{"formula": "lead tin selenide Pb4SnSe5", "sg": "No. 166", "case": "at 4.5 GPa", "xc": "r²SCAN", "volume per atom [Å³ per atom]": 27}
{"formula": "calcium aluminum antimonide CaAl2Sb2", "sg": "No. 166", "xc": "r²SCAN", "formation enthalpy [eV/atom]": -0.5}